Computed values

| formula | system | method | dTS(Al–C), reacting atoms [Å] | dTS(Al–W), reacting atoms [Å] | dTS(C–W), reacting atoms [Å] |
|---|---|---|---|---|---|
| clean W(110) surface | reaction AlMe2(OiPr) → AlC4H10O* + CH3* (AlMe2(OiPr) = isopropoxodimethylaluminium) at a full inhibitor layer of aniline (bound by aniline → C6H6N* + ½ H2; 2.0 per nm²), 1.48 nm² supercell | r2SCAN+rVV10 | 2.18 | 2.68 | 2.50 |